At the r²SCAN level, Na6K3AsP2 [#71] shows a mean interatomic distance between arsenic and its 8 nearest neighbouring atoms of 3.160 Å.